DFT results

Crystal  Symmetry  Case  Method  Average linear-response Hubbard U (r2SCAN) [eV]  Average metal–ligand intersite Hubbard V from linear response (r2SCAN) [eV]
monoclinic CrSc2FeN4  C2, monoclinic  element: Fe  r²SCAN+U+V  5.24  0.63
monoclinic WCoCl5  C2/m, monoclinic  element: W  r²SCAN+U+V  2.88  0.20
tetragonal PdMnRb2F6  P4/mmm, tetragonal  element: Pd  r²SCAN+U+V  5.08  1.52
monoclinic MnNi2Cu2F10  P21/c, monoclinic  element: Cu  r²SCAN+U+V  6.49  0.91
rhombohedral CoNiF6  R-3, rhombohedral  element: Co  r²SCAN+U+V  7.39  0.98
Li3Fe3SbO8  C2/m  -  r²SCAN+U+V  5.29  0.71
K2CrSe2  Immm  element: Cr  r²SCAN+U+V  5.71  0.24
orthorhombic MnRbI3  Imma, orthorhombic  element: Mn  r²SCAN+U+V  3.94  -0.17
rhombohedral TcVF6  R-3, rhombohedral  element: V  r²SCAN+U+V  6.86  1.75
KOs2O5F  I41md  element: Os  r²SCAN+U+V  4.46  1.32